DFT results

scheelite-type lutetium orthophosphate
functional: DFT-r2SCAN
mean Bader atomic volume of lutetium: 11.4 Å3
mean Bader atomic volume of phosphorus: 2.6 Å3
mean Bader atomic volume of oxygen: 12.1 Å3

Au4Am (I4/mmm)
functional: DFT-r2SCAN
mean Bader atomic volume of americium: 20.4 Å3
mean Bader atomic volume of gold: 21.4 Å3

C38H30CuN4O4 (P-1)
functional: r²SCAN+rVV10
mean Bader atomic volume of nitrogen: 13.6 Å3
mean Bader atomic volume of hydrogen: 6.0 Å3
mean Bader atomic volume of copper: 11.3 Å3
mean Bader atomic volume of carbon: 10.1 Å3
mean Bader atomic volume of oxygen: 14.7 Å3

Al5CuPdLa (Imm2)
functional: DFT-r2SCAN
mean Bader atomic volume of lanthanum: 22.8 Å3
mean Bader atomic volume of palladium: 32.9 Å3
mean Bader atomic volume of copper: 25.7 Å3
mean Bader atomic volume of aluminum: 12.6 Å3